{"formula": "HfO4Zr", "sg": "Pnc2", "xc": "LDA", "remark": "doubtful", "direction-averaged hole mass m_h (harmonic mean) [m_e]": 2.396}
{"formula": "MgS6Zn5", "sg": "R3", "xc": "PBEsol", "direction-averaged hole mass m_h (harmonic mean) [m_e]": 0.470}
{"formula": "rock-salt SrS", "sg": "Fm-3m", "xc": "r2SCAN", "direction-averaged hole mass m_h (harmonic mean) [m_e]": 0.561, "temperature of fusion (T_fus) [K]": 2652, "experimental value": "melting point = 2227 °C, or 2500 K (cubic)"}
{"formula": "La2AlLuO6", "sg": "Pm", "case": "-0.8% biaxial strain in the (001) plane", "xc": "PBE", "remark": "doubtful", "direction-averaged hole mass m_h (harmonic mean) [m_e]": 2.381}
{"formula": "Pb2SSe", "sg": "P3m1", "xc": "MS2", "direction-averaged hole mass m_h (harmonic mean) [m_e]": 0.360}
{"formula": "PbSi4C5", "sg": "R3m", "xc": "GFN1-xTB (tight binding)", "direction-averaged hole mass m_h (harmonic mean) [m_e]": 1.493, "shear modulus (VRH average) [GPa]": 113.6, "Hill Young's modulus E_H [GPa]": 281.5, "elastic stiffness coefficient c11 [GPa]": 350.0, "elastic stiffness coefficient c12 [GPa]": 112.0}
{"formula": "Hf2O8PbSi", "sg": "I-4m2", "xc": "mBJ", "remark": "doubtful", "direction-averaged hole mass m_h (harmonic mean) [m_e]": 1.691}
{"formula": "tetragonal CsI3Pb", "xc": "PBEsol", "direction-averaged hole mass m_h (harmonic mean) [m_e]": 0.189}
{"formula": "Cd4SeTe5Zn2", "sg": "Pmm2", "case": "+2.4% biaxial strain in the (010) plane", "xc": "r2SCAN", "direction-averaged hole mass m_h (harmonic mean) [m_e]": 0.216, "energy difference ΔE with respect to the unstrained lattice [meV/atom]": 8.233, "average of the two in-plane principal stresses (tension taken as positive) [GPa]": 1.826}
{"formula": "GaN5Sc2Y2", "sg": "R3m", "xc": "PBEsol", "direction-averaged hole mass m_h (harmonic mean) [m_e]": 0.577}
{"formula": "GaAlB2N4", "sg": "Cm", "case": "-2% biaxial strain in the (100) plane", "xc": "LDA", "direction-averaged hole mass m_h (harmonic mean) [m_e]": 0.752}
{"formula": "AsK4PZn", "sg": "R3m", "case": "-1.5% uniaxial strain along [11-20]", "xc": "PBE", "remark": "doubtful", "direction-averaged hole mass m_h (harmonic mean) [m_e]": 2.256}
{"formula": "Ga3AlN4", "sg": "R-3m", "xc": "PBE", "remark": "doubtful", "direction-averaged hole mass m_h (harmonic mean) [m_e]": 0.726}
{"formula": "CaMnS2", "sg": "R3m", "xc": "PBEsol", "remark": "not the ground state; doubtful", "direction-averaged hole mass m_h (harmonic mean) [m_e]": 0.725}
{"formula": "GaKO4Sn", "sg": "P6_3", "xc": "LDA", "remark": "doubtful", "direction-averaged hole mass m_h (harmonic mean) [m_e]": 2.799}
{"formula": "Al2As3GaIn3P3", "sg": "Cm", "case": "-3% uniaxial strain along [001]", "xc": "GLLB-SC", "direction-averaged hole mass m_h (harmonic mean) [m_e]": 0.276}